DFT results

H/Si(110) (1 ML, one H on each top Si), F atom (bonded to Si of the surface; one of 2 alike) of reacted F2 (split into 2 × F (on Si)), coverage 0.80 per nm² by PBEsol ΔSCF on r²SCAN+rVV10 geometries (remark: not checked against measurements; other products may be lower) => F 1s core-level shift with respect to F bound to another F in gaseous F₂ -6.29 eV
clean (110)-oriented NiAl surface, F atom (bonded to Mo, and to Al of the surface; F-Mo 2.08 Å, F-surface Al 1.82 Å; one of 2 alike) of intact adsorbed MoF6, coverage 1.08 per nm² by r²SCAN ΔSCF on r²SCAN+rVV10 geometries (remark: not checked against measurements; partly dissociated, with a bond stretched by over 18%) => F 1s binding energy shift relative to F bonded to Mo in gas-phase MoF₆ (work function of the adsorbate-free surface added) -3.42 eV, F 1s BE shift, initial-state part (adsorbate-free surface WF added, reference: F bonded to Mo in gas-phase MoF₆) -1.20 eV, core-hole screening part of the F 1s CLS relative to F bonded to Mo in an isolated MoF₆ molecule, with the pre-adsorption surface work function added to the binding energy -2.22 eV